Computed values

Q: What does PET-MAD-S 1.6 (machine-learned potential) give for Sn$_{2}$CGe in R3m?
A: The elastic constant C$_{44}$ is 31.87 GPa.